First-principles data

r2SCAN+U predicts that LiYVO4 (P4/nmm) has a net magnetization of 0.00 μB/atom. r2SCAN predicts that Ac4Cu3RhO12 (C2/m) has a crystal density of 9.33 g/cm3, a cohesive energy E_c of 5.56 eV/atom and an electronic DOS g(E_F) of 0.207 per eV per atom. HSE06 predicts that Ba3InO4F (P-43m) has a computed band gap of 4.21 eV. r2SCAN predicts that MoGa4 (Im-3m) has a V/N of 19.9 A^3/atom.